Calculated properties

According to r2SCAN ΔSCF on r2SCAN+rVV10 geometries, a Cl atom (bonded to Nb, and to Rh of the surface; one of 2 alike) of intact adsorbed NbCl5 on clean (111) surface of rhodium (coverage 1.01 × 10¹⁴ cm⁻²) (remark: its lab check passed, but had no case like this; at best metastable, as a reacted form is lower) has a core-level Cl 2p3/2 binding energy (from the Fermi level, calibrated to one measured line) of 198.57 eV. At the r2SCAN on HSE06 geometries level, a Zn-site vacancy next to N replacing O in IGZO (space group P2/m) (Ga and Zn ordered in rows, charge -2, spin 1/2, on the O site with 2 Ga and 2 Zn at a mean 2.03 Å, about Cs symmetry, nucleus: O with 1 Zn at 2.13 Å and 3 In at 2.14 Å, 2.9 Å from the atom with the most spin) (remark: in a test radical the isotropic part was over 25% off the all-electron value) shows an isotropic ¹⁷O hyperfine coupling a of -6.53 MHz and an axial ¹⁷O hyperfine coupling b (A∥ = a + 2b) of -3.19 MHz. According to r2SCAN on HSE06 geometries, a N-site vacancy next to C replacing N in wurtzite aluminum nitride (charge +3, spin 1/2, about Cs symmetry, nucleus: Al with 3 N at 1.88 to 1.89 Å and 1 C at 1.93 Å, 1.93 Å from the atom with the most spin) (remark: the isotropic part lacks core polarization) has an isotropic ²⁷Al hyperfine coupling a of -27.4 MHz and an axial ²⁷Al hyperfine coupling b (A∥ = a + 2b) of -0.14 MHz. According to PBEsol, sulfur at the coincidence-lattice interface of iridium (111) with the nitrogen-terminated (111) face of TiN (1 solute per 1.02 nm², 16:13 surface unit cell match, twist angle 13.9°, TiN strain 0.8% and 0.8%) (remark: the same calculation in r2SCAN missed its lab check; an idealized interface, with no sites tried inside the TiN) has a Rice-Wang change in the work of separation per solute atom (negative if embrittling) (solute on the Ir fracture surface) of -2.52 eV. At the r2SCAN on r2SCAN+rVV10 geometries level, a free-standing Hf₀.₅Zr₀.₅O₂ slab (parent phase: polar orthorhombic Pca21, orientation: (001), cation layers: 6) (spontaneous polarization along c, Hf and Zr on alternating atomic planes, positive surface decorated with Cl⁻ and negative surface with H⁺, each at 1 per 26 Å²) (remark: not checked against measurements; rough, as the bare film leaves this phase) shows an energy change from the bare film (per pair of charges put on the faces, taking up HCl, negative if favorable) of -1.357 eV. At the B3LYP-D4/C-PCM level, the aqueous cleavage of the Hf-O bond of Hf(OH)3-OTi(OH)3 (a cluster model of doped or mixed HfO2) by HF2⁻ (1 M etchant, 3 more waters treated explicitly, bond from the metal to the incoming group forms first) (remark: this method missed its lab check; another path, with a much lower barrier, may be taken instead; the metal has fewer neighbors than in many solids, so may react far more easily than its film; the metal may hold too few waters; ωB97M-V's barriers on metals are below measured ones; forms with a further bridge, which can be much lower, were left out) shows a Gibbs energy rise at 25 °C (between the two points that set ωB97M-V's barrier) of 62.6 kJ/mol. According to transition-state theory on rev-vdW-DF2//r2SCAN+rVV10, the reaction [C6H5O]* + MoO2Cl2 → Cl* + [C6H5O]MoO2Cl at a full inhibitor layer of phenol (bound by phenol → C6H5O* + H*; 1.7 per nm²), less one molecule per cell, on NH₂/NH-terminated amorphous Si₃N₄ (4.3 NH₂/nm², 4.3 NH/nm²) (surface cell area 1.16 nm², p = 10 Pa) (remark: not checked against measurements; its edge-sharing tetrahedra may be unusually reactive; one patch of a glass that a learned potential made; the slab has a lower form; with estimated vibrations) has a log10 of the rate constant of the reaction from the adsorbed state in s⁻¹ (400 °C) of -1.5. At the scalar-relativistic Hartree-Fock level, a neutral Cd atom interacting with a neutral Re atom in vacuum (lowest potential curve found, separated-atom asymptote set to zero) (remark: not checked against measurements) shows an interaction energy (0.4 Å apart) of 8024.5 eV, an interaction energy (0.45 Å apart) of 5540.4 eV, an interaction energy (0.5 Å apart) of 3936.3 eV, an interaction energy (0.6 Å apart) of 2143.7 eV, an interaction energy (0.7 Å apart) of 1231.4 eV and an interaction energy (0.8 Å apart) of 722.0 eV.